Simulation summary

## wurtzite zinc sulfide [P6_3mc, no. 186], -2.4% uniaxial strain along [11-20]
optB88-vdW results
E(ε) − E(0): 3.327 meV atom⁻¹
tension-positive uniaxial stress: -2.178 GPa

## LaLuCu2O2Se2 [P4mm, no. 99], +1% biaxial strain in the (100) plane
r²SCAN results
E(ε) − E(0): 1.770 meV atom⁻¹
direction-averaged in-plane stress σ_ip (positive for tension): 1.651 GPa

## CdZn4O5 [R3m], +1% biaxial strain in the (0001) plane
r2SCAN+rVV10 results
E(ε) − E(0): 1.595 meV atom⁻¹
direction-averaged in-plane stress σ_ip (positive for tension): 2.028 GPa

## La3Y3InGa2Ge3 [C2, no. 5], +3% biaxial strain in the (001) plane, other dimensions held
PET-OMat-S (machine-learned potential) results
E(ε) − E(0): 20.55 meV atom⁻¹
direction-averaged in-plane stress σ_ip (positive for tension): 3.855 GPa

## BeO [P42/mnm], +3% biaxial strain in the (110) plane
r2SCAN+D3(BJ) results
E(ε) − E(0): 19.18 meV atom⁻¹
direction-averaged in-plane stress σ_ip (positive for tension): 13.97 GPa

## CuGaCl4 (copper gallium chloride) [I-4, no. 82], -2% biaxial strain in the (001) plane
MACE-MPA-0 (machine-learned potential) results
remark: doubtful: it relaxed to a cell whose proportions differ from the given one's by over 8%
E(ε) − E(0): 0.539 meV atom⁻¹
direction-averaged in-plane stress σ_ip (positive for tension): -0.152 GPa

## MgSc2GeO6 [P-3m1, no. 164], -0.8% biaxial strain in the (0001) plane
SevenNet-l3i5 (machine-learned potential) results
E(ε) − E(0): 1.132 meV atom⁻¹
direction-averaged in-plane stress σ_ip (positive for tension): -1.802 GPa

## RhCu5 intermetallic [Cmmm, no. 65], +1.8% shear strain between [100] and [001]
PET-MAD-S 1.6 (machine-learned potential) results
E(ε) − E(0): 1.056 meV atom⁻¹
σ_shear: 1.630 GPa

## Sc2GaAlN4 (scandium gallium aluminum nitride) [P4/mmm, no. 123], -2.4% biaxial strain in the (001) plane
PET-OMat-S+D3(BJ) (machine-learned potential) results
E(ε) − E(0): 18.14 meV atom⁻¹
direction-averaged in-plane stress σ_ip (positive for tension): -12.53 GPa

## niobium arsenide [I4_1md, no. 109], +1.2% biaxial strain in the (100) plane
HISS+SOC results
E(ε) − E(0): 5.102 meV atom⁻¹
direction-averaged in-plane stress σ_ip (positive for tension): 3.778 GPa

## SrCuO6I [P312, no. 149], +1.5% uniaxial strain along [1-100], other dimensions held
SevenNet-0+D3(BJ) (machine-learned potential) results
E(ε) − E(0): 1.427 meV atom⁻¹
tension-positive uniaxial stress: 2.186 GPa

## InAlBP3 [Cm, no. 8], -1.2% uniaxial strain along [010]
PBEsol+D3 results
E(ε) − E(0): 1.202 meV atom⁻¹
tension-positive uniaxial stress: -1.769 GPa